Computed values

compound & symmetry & case & functional & remark & result \\
\hline
ferroelectric orthorhombic HfO2 & - & tungsten replacing hafnium (W_{Hf}) & r2SCAN with HSE06 band edges & spin-orbit coupling matters here, and is left out; less sure for a partly filled d or f shell; the host's gap may be too narrow & (2+/+) charge transition level above the VBM 2.96 eV; (2+/+) charge transition level below the CBM 3.12 eV; (+/0) charge transition level above the VBM 3.30 eV; (+/0) charge transition level below the CBM 2.78 eV; (0/-) charge transition level above the VBM 4.66 eV; (0/-) charge transition level below the CBM 1.42 eV \\
3C-SiC & F-43m & B on C's site next to B on C's site, in its lowest form at each charge & DD-r2SCAN & not checked against measurements & (+/0) charge transition level above the VBM 0.25 eV; pressure coefficient of ε(+1/0) − E_V 0 meV/GPa; pressure coefficient of E_C − ε(+1/0) -2 meV/GPa \\